compound	symmetry	case	functional	remark	workfunction [eV]	lab value
CoNiAs2	Pnnm	(001) surface, 5.4 Å film	DFT (PBE)	-	4.86	-
TiSSe	P3m1	sheet, 4 layers	vdW-DF2	doubtful	5.70	-
(010) Zr2CoP surface	P2_1/m, monoclinic	film 3.6 angstroms in thickness	RPBE	-	2.98	-
full-Heusler NbFe2Al	Fm-3m	(110) surface, 10.5 Å film	DFT (PBEsol)	doubtful	4.57	-
(010) Zr2SiGe surface	Pmn2_1, orthorhombic	film 14.0 angstroms in thickness	r2SCAN meta-GGA	-	2.58	-
Bi2Sb2S3Te3	-	S-site Cl (next to 3 Sb) in a sheet, 1/6 substitution	PBE+D3(BJ)	-	4.42	-
(110) NiRhCuAl surface	Pmm2, orthorhombic	film 4.3 angstroms in thickness	r2SCAN meta-GGA	-	4.92	-
PdPt5Ge3	Amm2	(010) surface, 17.6 Å film	DFT (PBEsol)	-	5.13	-
(100) PdNiSi2 surface	Pmn2_1, orthorhombic	film 10.2 angstroms in thickness	revPBE	-	4.44	-
(100) AuCu2Sn surface	Ama2, orthorhombic	film 6.5 angstroms in thickness	DFT (PBEsol)	-	4.65	-
BaSrMg2	Cm	(010) surface, 4.1 Å film	DFT (PBE)	-	2.57	-
(001) Ta2NbGe6 surface	C222, orthorhombic	film 20.3 angstroms in thickness	vdW-DF-cx	-	4.29	-
Li2AuGa	F-43m	(110) surface, 4.4 Å film	WC	-	3.05	-
CuO	P42/mmc	(101) surface, 10.1 Å film	BLYP	-	5.32	CuO (tenorite, C2/c): work function 5.3 eV
(0001) C40 TaSi2 surface	-	film 6.6 angstroms in thickness	DFT (PBEsol)	-	4.26	TaSi2 (P6222): work function 4.71 eV (298 K)
HfTi3	Imm2	(100) surface, 9.0 Å film	DFT (PBEsol)	-	3.31	-